Calculated properties

crystal; system; method; remark; core-level Br 3d5/2 binding energy (from the vacuum level of the adsorbate-free surface, calibrated to one measured line) [eV]
bare anatase TiO2(101); "Br atom (bonded to Ti of the surface; accepting an H bond from O) of reacted HBr (split into Br (on Ti) and H (on O)), coverage 0.86 per nm²"; HSE06 ΔSCF on r2SCAN+rVV10 geometries; "its lab check passed, but had no case like this; other products may be lower"; 73.63